monoclinic InAlGa₂O₆ [Cm]
functional: PBEsol+D3(BJ)
remark: doubtful: it includes the strain energy of another functional's geometry
mixing energy relative to GaAlO₃ and GaInO₃ in the Cm structure: -11.34 meV per atom